CrF3(01-12) at its fivefold site, top Cr atom (originally bonded to 5 F) carrying 2 hfac (the surface has 2 F fewer), 1.27 nm² cell by r²SCAN+rVV10 (remark: a state may be metastable) -> Bader charge of the Cr atom 2.06 e, total Bader charge of the ligands -1.26 e, outward displacement of the Cr atom 0.20 Å, length of the Cr atom's shortest bond to the surface 1.88 Å, number of the Cr atom's remaining bonds to the surface 4